Calculated properties

formula, case, theory, distance between H and its nearest neighbor C in the -2 charge state [Å], displacement of H from the lattice site in charge state -2 [Å]
diamond (C), substitutional H atom, DD-RSH-CAM, 1.11, 0.55